Task: estimate the r2SCAN+SOC result for a neutral Mg-on-Nb antisite in MgNbPd6 (space group P4/mmm) (32-atom cell, from the pure elements) (remark: doubtful: it includes the strain energy of another functional's geometry).
Answer: formation energy 0.4 eV

Task: estimate the HISS result for a (110)-oriented surface of ordered AlP0.5As0.5 (space group I-42d) (slab thickness = 3.9 Å) (remark: doubtful: it includes the strain energy of another functional's geometry).
Answer: surface energy γ 0.8 J m-2

Q: What does r²SCAN give for v_{Sn}^0 in Sn2InNi9 (space group P4/mmm) (48 atoms per supercell)?
A: The average displacement of first-nearest-neighbor atoms away from the defect site is -0.105 Å and the maximum change in position of a host atom is 0.120 Å.

Task: estimate the GGA-PBEsol result for Hf2TiPd2Ni2Sb4 (space group P1).
Answer: density of electronic states g(E) within roughly 0.4 eV on either side of the Fermi level 0.411 states/eV per atom

Q: What does r²SCAN give for TiCu3Ni2 (space group R3m)?
A: The formation enthalpy is -0.1 eV per atom.

Q: What does PET-OMat-S (machine-learned potential) give for a neutral Si vacancy in YbNi2Si2 (space group I4/mmm) (25-atom cell, from the pure elements)?
A: The formation energy is 2.7 eV.

Task: estimate the HSE result for Ge substituting for Be in orthorhombic BeSiN2 (space group Pna21) (1 in 8).
Answer: cell length a 5.033 Å, unit-cell parameter b 5.752 Å, lattice parameter c 4.746 Å, ⟨dNN⟩ (dopant site, 4-fold coordination) 2.013 Å and change in average atomic volume 3.693 %

Q: What does GGA-PBEsol give for Zn4Pt4Sr3 (space group Immm) (remark: doubtful)?
A: The density of electronic states g(E) within roughly 0.4 eV on either side of the Fermi level is 0.349 states/eV per atom.

Task: estimate the r²SCAN result for Ag_{Mg} in wurtzite MgSe (1 of 24 replaced).
Answer: energy of substitution 3.8 eV

Task: estimate the SCAN+rVV10 result for a (11-20)-oriented surface of Sn2AgSb (space group R-3m) (slab thickness = 4.2 Å).
Answer: density of electronic states g(E) within roughly 0.2 eV on either side of the Fermi level 0.466 states/eV per atom

Task: estimate the vdW-DF-cx result for a (110)-oriented surface of In2MgSr3 (space group P4/mmm) (slab thickness = 5.7 Å).
Answer: E_vac − EF 1.6 eV

Q: What does HISS give for the (101) surface of Ti2Ag (space group I4/mmm) (11.3 Å film)?
A: The theoretical bandgap energy is 0.0 eV.

Q: What does PET-OMAD-S (machine-learned potential) give for ordered In0.2Al0.8P0.2Sb0.8 (space group I-4)?
A: The B0 is 54 GPa.

Q: What does HSE give for Ge_{Si} in AlSc2Si2 (space group C2/m) (1 of 12 replaced)?
A: The energy of substitution is 0.1 eV.

Q: What does HSE give for a thin (100)-oriented layer of Al2Ti2Hf (approximately 7 Å thick, indexed in the ordered unit cell, with Ga on the outermost Al sites)?
A: The E_vac − EF is 4.0 eV.

Q: What does HSE give for MgP4 (space group P21/c)?
A: The strong-absorption onset (α = 10 μm⁻¹) is 2.992 eV, the optical reflectivity at a wavelength of 589 nm is 27.64 %, the refractive index at 589 nm is 3.215, the imaginary part of the refractive index at 589 nm is 0.071, the refractive index at 193 nm is 2.580 and the imaginary part of the refractive index at 193 nm is 2.406.